Computed values

amorphous InGaZnO4, Zn atom (neighbours O at 2.00, 2.12, 2.14 and 2.15 Å; H at 1.72 Å; nearest metal In at 3.07 Å; 1.72 Å from the defect) at an O vacancy holding two H (charge +2; as one H on metal and a hydroxyl; the missing O was bonded to 2 Ga and 1 Zn; nearest metals Ga at 2.0 Å, Zn at 2.1 Å, Ga at 2.5 Å, Ga at 3.1 Å and In at 3.4 Å) by LAK on r2SCAN geometries (remark: such values missed their lab check; a learned potential made the glass) => ⁶⁷Zn quadrupole coupling C_Q (eQV_zz/h) 18.0 MHz, quadrupole asymmetry parameter η 0.67